First-principles data

[r²SCAN+rVV10] P4mm BaTiO₃(001) ferroelectric capacitor with IrO₂-terminated SrIrO₃(001) top and bottom electrodes in short circuit, 17 cation planes thick, ending in BaO, cubic perovskite SrIrO3 strained to fit the film, abrupt single-domain model, at the interface that the polarization points away from (remark: not checked against measurements): areal density of contacts from the film's O to the electrode's Ir = 6.4 per nm², shortest length of contacts from the film's O to the electrode's Ir = 1.99 Å, mean length of contacts from the film's O to the electrode's Ir = 1.99 Å, areal density of contacts from the film's Ba to the electrode's O = 25.4 per nm², shortest length of contacts from the film's Ba to the electrode's O = 2.95 Å, mean length of contacts from the film's Ba to the electrode's O = 2.95 Å